formula; case; functional; remark; E_TS relative to the separated reactants [eV]; transition-state energy relative to the adsorbed state [eV]
a-HfO2 (6.7 OH/nm²); "reaction O-H* + ZrCp(NMe2)3 → O-Zr(C5H5)(NMe2)2* + HNMe2 (ZrCp(NMe2)3 = (cyclopentadienyl)tris(dimethylamido)zirconium) at a full inhibitor layer of butanethiol (bound by BuSH + OH* → C4H9S* + H2O; 3.3 per nm²), less one molecule per cell,, A = 1.19 nm² per cell"; HSE06-D3(BJ)//r²SCAN+rVV10; "not checked against measurements; an unconfirmed saddle; one patch of a glass that a learned potential made"; -0.62; 0.46